Simulation summary

diffusion of the interstitial H along the Σ3 (111)[1-10] symmetric tilt grain boundary in CsCl-type NiAl
functional: DFT (PBEsol)
remark: not checked against measurements
segregation energy from the same defect in bulk NiAl (negative if bound): -0.61 eV